H-passivated Si(001)-(2×1) with rebonded SB step edges, reaction Si3H8(g) + H* → Si2H5* + SiH4(g) (exchange with a surface group; the molecule's Si atom gives one of its own H atoms to the leaving group, and takes the surface's) at a surface Si atom that is rebonded to a step, surface cell area 4.73 nm² by r2SCAN+rVV10 (remark: not checked against measurements) -> energy barrier measured from the adsorbed state 1.81 eV, TS energy vs. separated reactants 1.38 eV, reverse reaction barrier relative to the adsorbed product state 2.02 eV, overall barrier height, largest energy difference between any state and a later, higher one, counting desorption 1.81 eV
bare α-quartz SiO2(0001), closed by siloxane bridges, etch step (*O)4Si + HF(g) + NH3(g) → (*O)3SiF + *OH + NH3(g) (HF breaking the Si-O back bond, with NH3 as the proton's relay), 1.44 nm² supercell by HSE06-D3(BJ)//r2SCAN+rVV10 (remark: r2SCAN+rVV10 missed its lab check on barriers; the products lie above the transition state; the saddle covers only part of the step) -> activation energy Ea with respect to the adsorbed reactant state 0.20 eV, ETS (relative to separated reactants) -0.71 eV